First-principles data

At the r²SCAN level, a Zn atom (bonded to 4 O at 1.94 to 2.04 Å) (the higher in coupling of 2 such) in amorphous In-Zn-O with In:Zn = 1:5 (defect-free, quenched sample 3) (remark: such values missed their lab check; a learned potential made the glass) shows a nuclear quadrupole coupling constant C_Q of ⁶⁷Zn of 23.7 MHz and an asymmetry parameter of the nuclear quadrupole interaction of 0.04. According to LAK on r²SCAN geometries, a Zn atom (bonded to 4 O; 2.40 Å from the defect) at an O vacancy (charge +2; the missing O was bonded to 1 Ga and 3 Zn; nearest metals Ga at 2.1 Å, Zn at 2.4 Å, Zn at 2.4 Å, Zn at 2.6 Å and Zn at 3.3 Å) in amorphous Ga-Zn-O with Ga:Zn = 1:2 (remark: such values missed their lab check; a learned potential made the glass; includes a lasting rearrangement of the glass) has a nuclear quadrupole coupling constant C_Q of ⁶⁷Zn of 15.2 MHz.